[rev-vdW-DF2] (111) face of bare iridium, ordered monolayer of the phosphonic acid C6H2F5O3P (R-PO(OH)2 → RPO3H* + ½ H2, R = pentafluorophenyl), grafting density 3.14 molecules/nm², 2 per simulation cell (remark: not checked against measurements): work function of the bare surface = 5.78 eV
[HSE06 on r2SCAN geometries] Sn_i in amorphous ZrO2, charge state q = +1, electron chemical potential at midgap, average over the cells' most stable sites (remark: not checked against measurements; a learned potential made the glass; charge or spin leaves the guest in some cells): E_sol (ref. free Sn atom) = -1.60 eV